Calculated properties

YNaK2I6 (space group #146) by DFT-HSE06 => computed min. direct gap 4.518 eV
BiLi2IO6 (space group #225) by GW (G0W0@HSE06) => computed min. direct gap 4.537 eV
NbLiO2 (space group #160) by M06-SX => computed min. direct gap 2.756 eV
InRb2CsBr4 (space group #10), uniaxial [010] strain of +1.2% by optB88-vdW => computed min. direct gap 3.244 eV
BaSb2Al2O7 (space group #155), +2.4% axial strain along [11-20] at fixed cross-section by DFT-HSE06 => computed min. direct gap 4.729 eV
AlTaO4 (space group P2/c) by DD-RSH-CAM => computed min. direct gap 6.943 eV
TiSnS2Se2 (space group #156) by rev-vdW-DF2 (remark: doubtful: the gap is so narrow that the bands may be crossed or inverted) => computed min. direct gap 0.120 eV
Li2GaAlSe2S2 (space group C2), on the lattice of Li2InAlSe2S2 by DFT-HSE06 => computed min. direct gap 2.872 eV